Computed values

1. reactant complex of the gas-phase ligand exchange Ti(N(CH3)2)2Cl2 + SiH3N(CH3)2 → Ti(N(CH3)2)3Cl + SiH3Cl, singlet state: ωB97X-D3(BJ) ΔS(298 K, 1 bar) relative to separated reactants -213.5 J/(mol K), total Hirshfeld charge of the reactant 1 fragment -0.09 e
2. indium aluminum arsenide InAl3As4 (P-43m), Ba on the In site (Ba_In), chemically ordered alloy: DD-RSH-CAM (remark: a charge may not be stable; this method missed its lab check) E(2+/1+) - E_VBM 0.13 eV, E_CBM - E(2+/1+) 2.13 eV
3. aqueous conversion of [Ti(C6H4O2)(H2O)4]⁺ (octahedral, doublet, ligand bound by 2 phenolic O) to [Ti(C6H5O2)(OH)(H2O)3]⁺ (octahedral, doublet, ligand bound by 1 phenolic O and 1 phenolic OH, protonated at coordinated phenolic O), balanced by liquid water; ligand, in any protonation state: catecholate: PBE0-D3(BJ)/SMD//B3LYP-D4 with no outer waters (remark: not checked against measurements) standard free energy change ΔG° at 25 °C 9.9 kJ mol⁻¹
4. monoclinic HfO2 (P21/c), Ir on the Hf site (Ir_Hf), charge +2, spin 3/2, about C1 symmetry, nucleus: O with 1 Ir at 1.93 Å and 2 Hf at 2.13 Å, 1.93 Å from the atom with the most spin: HSE06 (remark: the ground state is unsure) isotropic hyperfine parameter a for ¹⁷O -4.79 MHz, axial component of the ¹⁷O hyperfine tensor, (A∥ − A_iso)/2 -6.43 MHz, ¹⁷O nuclear quadrupole coupling e²Qq/h -5.56 MHz, EFG asymmetry (V_xx − V_yy)/V_zz 0.18, spin density integrated over the atom's Voronoi cell 0.132 electrons, atomic s spin population ρ_s (PAW sphere) 0.002 electrons
5. hafnium zirconium oxide HfZrO4 (Pc), Sc-H pair (Sc_Hf–H_i), polar orthorhombic phase, Hf and Zr in alternate (001) planes, charge -1, spin 1/2, about C1 symmetry, nucleus: Zr with 7 O at 2.05 to 2.25 Å, 3.54 Å from the atom with the most spin: HSE06 (remark: hardly checked against measurements for such a metal; this charge is never the stable one; the orbital term is left out, and may be large; the isotropic part lacks core polarization) ⁹¹Zr dipolar hyperfine term T (A∥ = a_iso + 2T) 0.94 MHz
6. pristine platinum (111) substrate, C atom (bonded to 3 H and Si; one of 3 alike) of intact adsorbed SiMe3(NMe2), θ = 0.94 nm⁻²: PBEsol ΔSCF on r2SCAN+rVV10 geometries (remark: not checked against measurements) core-level C 1s binding-energy shift (relative to C bonded to 3 H and Si in gaseous SiMe3(NMe2), after adding the adsorbate-free surface's work function) -0.30 eV
7. fluorite CaF2, Se on the F site (Se_F): DD-RSH-CAM (remark: a further charge may be stable; this method missed its lab check) lowest stable charge state -1 e
8. •Ga≡N3 defect near the interface of SiO2 on polar-face GaN, 0.7 Å into the GaN from interface 1, the Ga face, (0001), of GaN against SiO2, total charge 0, reaction: Ga• + HCl → Ga-Cl + H: r2SCAN (remark: one path at one site in one model; an end point may not be fully relaxed; not checked against measurements) ΔE(∞), reactants and products each at infinite separation 0.80 eV
9. polar orthorhombic (Pca21) Hf0.5Zr0.5O2 with Y on 6.25% of the cation sites and W on 3.12% of the cation sites, stress-free, one quasi-random Zr15Hf14Y2WO64 cell: r2SCAN+rVV10 volume per cation 33.76 Å^3, mean polar shift of the anions from ideal fluorite positions 0.284 Å
10. AlN with dual cation substitution by Sr (12.5%) and Zr (12.5%) in the layered-hexagonal (h-BN-type) phase, layers held planar, σ = 0, single SQS configuration, Al36Sr6Zr6N48: PBEsol (remark: not checked against measurements) E − E_wz 163.6 meV per formula unit
11. a-Al2O3/a-InGaZnO4 stack, In atom (bonded to 5 O at 2.06 to 2.22 Å; 3.3 Å from the defect's centre; 1.3 Å into the amorphous InGaZnO4 from the interface) at an O vacancy with added S (charge +2; 0.7 Å into the amorphous InGaZnO4 from the interface) in a stack: PBEsol ΔSCF on HSE06 geometries (remark: atoms' shifts narrowly missed their lab check; one small model of the interface; includes a wider rearrangement of the stack; atoms move off their sites) ΔE_B(In 3d) referenced to the average line position inside the a-InGaZnO4 layer without the defect 0.73 eV, initial-state part of ΔE_B(In 3d) w.r.t. the mean E_B of interior sites in amorphous InGaZnO4 with the defect absent 0.68 eV, ΔBE(In 3d), final-state component, w.r.t. avg. BE inside defect-free a-InGaZnO4 0.05 eV
12. gaseous SiH2(NHtBu), name: (tert-butylamido)dihydridosilicon: G0W0@ωB97X-D3(BJ)//ωB97X-D3(BJ) (remark: not checked against measurements) vertical ionization energy from occupied level 1 (counted from the HOMO, degenerate levels as one) 7.4 eV, vertical ionization energy from occupied level 2 (counted from the HOMO, degenerate levels as one) 9.5 eV, vertical ionization energy from occupied level 3 (counted from the HOMO, degenerate levels as one) 10.3 eV, vertical ionization energy from occupied level 4 (counted from the HOMO, degenerate levels as one) 11.8 eV, vertical ionization energy from occupied level 5 (counted from the HOMO, degenerate levels as one) 11.9 eV, vertical ionization energy from occupied level 6 (counted from the HOMO, degenerate levels as one) 12.2 eV
13. Si(110), with one F on each top Si atom, etch step (*Si)(*SiF)SiF2 + F(g) → (*SiF)SiF3 + *Si• (F• breaking the Si-Si back bond; once the site has reacted with 1 F2), 1.25 nm² cell: r2SCAN+rVV10 (remark: its k-points omit Γ, so the gap may be too wide) highest occupied level of the slab relative to the vacuum level before reaction -7.08 eV, vacuum-aligned LUMO level of the starting slab -5.07 eV
14. clean rutile SnO2(110), ordered monolayer of the thiol C11H22S (R-SH → RS* + H*, R = undec-10-enyl, H* on a surface anion): r2SCAN+rVV10 on rev-vdW-DF2 geometries (remark: not checked against measurements; sensitive to the slab's thickness; a small difference, which magnifies errors) ΔE_rxn per additional molecule for a coverage change from 2.33 to 3.11 nm⁻² (exothermic if negative) -2.4 eV, ΔE_rxn per additional molecule for a coverage change from 3.11 to 4.66 nm⁻² (exothermic if negative) -0.9 eV
15. bixbyite In2O3 (Ia-3), Al on In's site next to Zn on In's site, charge -1, on the In site with 6 O at 2.18 Å and the In site with 6 O at 2.13 to 2.23 Å, atom: Al with 6 O at 1.92 to 2.03 Å, part of the defect: HSE06 ΔSCF on r2SCAN geometries (remark: such values missed their lab check, which had only other elements) ΔE_B(Al 2p) relative to Al_In (q = 0) -0.52 eV
16. gallium arsenide GaAs (F-43m), B_Ga at the Ga core of the perfect 60° dislocation, Burgers vector 1/2⟨110⟩, line along ⟨110⟩, glide plane (111), core structure: glide set, with a 5/7 ring and a single period, one defect per 16.0 Å of line: HSE06 on r2SCAN geometries (remark: not checked against measurements) lowest-formation-energy charge state in the dislocation core, E_F at midgap 0.00 e, thermodynamically stable defect charge state in bulk, midgap Fermi level 0.00 e
17. α-quartz SiO2, Re on the Si site (Re_Si), charge +1, spin 1, about C2 symmetry, nucleus: O with 1 Si at 1.66 Å and 1 Re at 1.82 Å, 1.82 Å from the atom with the most spin, mean of 2 alike: HSE06 N_p↑ − N_p↓ in the atom's PAW sphere 0.080 electrons
18. interstitial N at the (110) twin boundary in MnP-type NiSi, 1.47 solute atoms per nm²: PBEsol + Landauer transport (remark: the same calculation in r2SCAN missed its lab check on pure metals' clean boundaries; may not be converged) ΔRA relative to the clean boundary 0.58 fΩ m², resistance–area product (RA) 1.73 fΩ m², mean probability of electron backscattering at the interface 51.6 %, G/A (Landauer) 0.2984 ×10¹⁵ S/m²
19. fluorinated wurtzite ZnO(10-10), with 11.9 F per nm², S atom (bonded to H and C, and to Zn of the surface) of intact adsorbed EtSH, coverage 0.75 per nm²: r2SCAN on r2SCAN+rVV10 geometries (remark: the surface is metastable, as it has a lower form; a bond of the surface opens) ground-state QTAIM charge of S -0.02 e, final-state partial charge on S from Bader analysis, including the charge of the core hole -0.07 e, gain in QTAIM electron population of the adsorbate due to the core hole (exaggerates the charge transfer) 0.23
20. Ba/W-codoped Hf0.5Zr0.5O2 in the antipolar Pbca phase, 3.12 cation% Ba and 3.12 cation% W, σ = 0, single SQS configuration, Hf15Zr15BaWO64: r2SCAN+rVV10 volume per cation 33.63 Å^3
21. 3C-SiC, Y on the Si site (Y_Si), zero net charge, N↑ − N↓ = 1: r2SCAN + T-matrix and Boltzmann transport (remark: this method missed its lab check; leaves out scattering by the defect's spin or reorientation; may not be converged in the phonon mesh) lattice thermal conductivity at 300 K for a defect concentration of 1 × 10¹⁷ cm⁻³ 500 W m⁻¹ K⁻¹, lattice thermal conductivity at 300 K for a defect concentration of 1 × 10¹⁸ cm⁻³ 471 W m⁻¹ K⁻¹, k_L (300 K, defect conc. 1e19 cm⁻³) 367 W m⁻¹ K⁻¹, lattice heat conductivity for 1 × 10²⁰ defects per cubic centimetre at 300 K 186 W m⁻¹ K⁻¹
22. Al(acac)I adsorbed on Al-terminated Ni2Al3(10-11), acac: acetylacetonate: RPBE//rev-vdW-DF2 (remark: the same calculation in rev-vdW-DF2 missed its lab check) reaction energy of formation from solid aluminum and the gases CH4, H2O, HI and H2 2.84 eV
23. vitreous ZrO2, reaction Zr-O + H2S → Zr-SH + H-O of one molecule with one Zr-O bond, at one 2.23 Å bond picked for a low transition state, with the attacked Zr bonded to 6 O, and the leaving O to 4 Zr at angles of 96°, 100° and 121° to the bond, with the molecule beside it, before it reacts: r2SCAN+rVV10 (remark: a learned potential made the glass; other bonds change too) Bader effective charge of the Zr being attacked 2.64 e, q_Bader(leaving O) -1.36 e, q_Bader(S of the molecule) 0.08 e, Bader effective charge of the H atom that undergoes transfer -0.08 e
24. wurtzite AlN (P63mc), Sb on the N site (Sb_N), overall spin moment 1 μB when the defect charge is +1, 0 μB when it is 0: r2SCAN (remark: such values missed their lab check) emission bandwidth at 0 K for electron capture by a center of charge +1 0.50 eV